Simulation summary

Formula; Space group; System; Method; Result
NiRhMo2; #59; +2.25% (001) biaxial strain; r2SCAN; "electronic DOS in a window of about ±0.2 eV centered on the Fermi energy 0.672 states/eV per atom; strain energy 19.17 meV/atom; half-trace of the in-plane stress tensor (compression negative) 9.745 GPa"
Al4CuNi5; #123; using the Ni5CuGa4 cell parameters; PBEsol; electronic DOS in a window of about ±0.2 eV centered on the Fermi energy 0.461 states/eV per atom
Y3Ru2In; P4/mmm; -; TM; electronic DOS in a window of about ±0.2 eV centered on the Fermi energy 0.533 states/eV per atom
BiZnCs; #129; -; r2SCAN; electronic DOS in a window of about ±0.2 eV centered on the Fermi energy 0.133 states/eV per atom